Within LAK on r²SCAN geometries, an O atom (bonded to 1 In and 2 Ga at 1.81 to 2.08 Å) in amorphous InGaZnO4 of low density (5.24 g/cm³) (defect-free, quenched sample 5) (remark: such values missed their lab check; a learned potential made the glass) is found to have a ¹⁷O NMR quadrupolar coupling parameter C_Q of 5.42 MHz.